Calculated properties

According to HSE06, a (110) slab of Mg2Au3Bi intermetallic in P4/mmm, No. 123 (7.1 Å film) has a computed band gap of 0.00 eV.

According to vdW-DF2, a (11-20) slab of Ta2BP in P63/mmc, No. 194 (8.3 Å film) has a density of states within about 0.2 eV of the Fermi level of 0.585 states/eV per atom.

At the r²SCAN level, Co substituting for Au in Pd3Au2In2 in R-3m (1 in 8) shows a lattice constant a of 4.546 Å, a lattice constant c of 20.22 Å, a mean distance from the doped site to its 11 nearest neighbours of 2.838 Å and a change in volume per atom of -1.330 %.

At the r²SCAN level, a (100) slab of CaPtGeSi2 in I4mm, No. 107 (8.5 Å film) shows a work function of 4.30 eV.

According to r²SCAN+rVV10, Ti2TaCo3 intermetallic in P4/mmm, No. 123 has an energy of formation of -0.21 eV per atom.

At the HSE06 level, a neutral vacancy on the zirconium sublattice in a sheet of ordered Hf0.5Zr0.5S2 (24-atom cell, from the pure elements) (remark: doubtful: it includes the strain energy of another functional's geometry) shows a defect formation energy of 7.94 eV.

At the TASK level, tin incorporated on the silicon sublattice (site 2 of 2) in MgBeSi2P4 in I-4, No. 82 (1 in 10) shows a computed widest gap near the Fermi level of 2.007 eV and a computed gap between filled and empty levels of 2.007 eV.

According to optB88-vdW, gold incorporated on the nickel sublattice in inverse spinel NiFe2O4 in Imma, No. 74 (1 in 4) (remark: doubtful: the moment doesn't fit the electron count, so bands are partly filled on this k-mesh) has a net spin moment of the cell of 39.34 μB and a largest spin moment on one atom of 3.795 μB.